Q: What does rVV10 give for Rb<sub>2</sub>LaSbTe<sub>3</sub>S (Pm)?
A: The calculated smallest direct gap is 1.501 eV.

Q: What does DFT (r2SCAN) give for TiRuSi (Pnma) (ε<sub>biax</sub> = -4.5% in the (001) plane)?
A: The DOS within ~0.4 eV of E<sub>F</sub> is 0.438 states/eV per atom, the E<sub>strained</sub> − E<sub>unstrained</sub> is 37.68 meV per atom and the direction-averaged in-plane stress σ<sub>ip</sub> (positive for tension) is -11.04 GPa.

Task: estimate the DFT-PBEsol result for HgCdSeTe (P-4m2) (Pmm2 ordering, 33% unlike pairs).
Answer: atomic volume 31.4 Å^3/atom

Task: estimate the DFT-PBEsol result for CsBiS<sub>2</sub> (R3m).
Answer: hole effective mass (harmonic mean over directions) 1.392 m0, G<sub>VRH</sub> 20.75 GPa, Hill-averaged Young's modulus 53.11 GPa, elastic tensor component C<sub>11</sub> 65.09 GPa and elastic tensor component C<sub>12</sub> 26.10 GPa

Q: What does rSCAN give for Ti<sub>2</sub>FeCo (P4/mmm) (remark: doubtful)?
A: The magnetic moment per atom is 0.26 μB/atom.

Task: estimate the hybrid DFT (HSE06) result for Ba<sub>2</sub>MnP<sub>2</sub>O<sub>8</sub> (C2/m) (ε<sub>biax</sub> = +1.6% in the (001) plane).
Answer: maximum local spin moment 4.374 Bohr magnetons, E<sub>strained</sub> − E<sub>unstrained</sub> 3.626 meV per atom and direction-averaged in-plane stress σ<sub>ip</sub> (positive for tension) 2.130 GPa

Task: estimate the DFT-PBEsol result for Mg<sub>2</sub>GdLi (I4/mmm).
Answer: magnetic moment per atom 0.00 μB/atom

Q: What does r²SCAN-L give for Ta<sub>2</sub>WMoN<sub>4</sub> (P3m1) (pressurized to 2 GPa)?
A: The atomic volume is 10.5 Å^3/atom.

Q: What does hybrid DFT (HSE06) give for Ba<sub>3</sub>SrTa<sub>2</sub>O<sub>9</sub> (P6<sub>3</sub>/m) (pressurized to 3 GPa)?
A: The volumetric strain is -3.073 %.

Task: estimate the HSEsol+SOC result for 2H-tantalum disulfide (P6<sub>3</sub>/mmc) (uniaxially strained by +2.4% along [1-100]).
Answer: DOS within ~0.2 eV of E<sub>F</sub> 0.514 states/eV per atom

Task: estimate the PET-MAD-S 1.6 (machine-learned potential) result for LiAuAl<sub>2</sub>Se<sub>4</sub> (I-42m).
Answer: ΔH<sub>f</sub> -0.90 eV atom⁻¹

Q: What does SCAN+rVV10 give for V<sub>5</sub>Ru<sub>4</sub>Co (P4/mmm)?
A: The magnetic moment per atom is 0.53 μB/atom.

Q: What does DFT-PBEsol give for CsGeSbCl6 (P312) (remark: doubtful: the cell is unstable against strain in DFT)?
A: The K<sub>0</sub> is 14 GPa.

Task: estimate the MACE-MPA-0 (machine-learned potential) result for BeLi<sub>2</sub>SiTe<sub>4</sub> (I-42m).
Answer: atomic volume 27.6 Å^3/atom

Q: What does PET-OMat-S (machine-learned potential) give for Zn<sub>2</sub>Ni<sub>12</sub>CuAg (Cmmm) (ε<sub>biax</sub> = -0.75% in the (001) plane)?
A: The atomic volume is 11.4 Å^3/atom.

Q: What does rVV10 give for C<sub>4</sub>H<sub>5</sub>N<sub>2</sub>O<sub>3</sub>P (P2<sub>1</sub>/c) (pressurized to 2 GPa)?
A: The calculated energy gap is 2.29 eV.